DFT results

r²SCAN+D3(BJ) predicts that rhombohedral Sr3Bi2Se4Te2 (#166) (on the lattice of Sr3Bi2S4Te2) has a lowest zone-center optical phonon frequency (negative if imaginary) of 27.98 cm⁻¹.
GGA-PBEsol predicts that rhombohedral Mg2Cu3Bi (#166) has an incompressibility of 66 GPa.
r²SCAN predicts that monoclinic Mg3Te2S (#9) (+1.5% biaxial strain in the (001) plane) (remark: without LO-TO splitting) has a maximum zone-center phonon frequency (no LO-TO splitting) of 307 cm⁻¹.
r²SCAN gives rhombohedral CsNCO (#160) (remark: doubtful) a m_h* (harmonic average over directions) of 3.051 m₀.
HSE gives monoclinic TaW2S4 (#12) a DOS near E_F (about ±0.2 eV) of 0.194 states/eV per atom, an isotropic shear modulus μ (Hill approximation) of 94.49 GPa, an E_VRH of 235.0 GPa, a Voigt-Reuss-Hill Poisson ratio ν_VRH of 0.244, a longitudinal sound speed in the polycrystalline material of 5.318 km s⁻¹ and an aggregate shear-wave velocity V_S of 3.096 km s⁻¹.
SevenNet-l3i5 (machine-learned potential) gives orthorhombic Er2Ni2Al (#71) (remark: without LO-TO splitting) a maximum zone-center phonon frequency (no LO-TO splitting) of 288 cm⁻¹.
GGA-PBEsol predicts that 2H-YCuO2 (P63/mmc) (remark: without LO-TO splitting) has a maximum zone-center phonon frequency (no LO-TO splitting) of 730 cm⁻¹.
HSE06+D3 gives tetragonal PbCl4 (#121) (at 3 GPa) a theoretical min. direct gap of 2.872 eV.
GGA-PBEsol gives rhombohedral Be2Zn3S2Se3 (#160) a m_e* of 0.18 m₀.
HSE predicts that tetragonal Hf5Ni (#123) has a ΔE_f of -0.07 eV/atom.
rVV10 gives rhombohedral GeBi2Te4 (#166) (+1.5% uniaxial strain along [1-100]) an E_strain of 1.181 meV atom⁻¹ and a longitudinal stress in uniaxial tension (+) or compression (−) of 0.753 GPa.
r²SCAN predicts that monoclinic Rb2InLaS4 (#10) has a m_e* of 0.27 m₀.
HSE06+D3 gives TeS2 (C2) (remark: without LO-TO splitting) a maximum zone-center phonon frequency (no LO-TO splitting) of 462 cm⁻¹.
r²SCAN+D3(BJ) gives monoclinic PdPbS4 (#12) an average volume per atom of 21.0 Å³/atom.
SG4 predicts that rhombohedral Rb2I2Br3Cl (#160) has a m_e* of 0.90 m₀.
r²SCAN gives hexagonal FeB (#187) (+0.75% biaxial strain in the (11-20) plane) a lowest zone-center optical phonon frequency (negative if imaginary) of 556.6 cm⁻¹.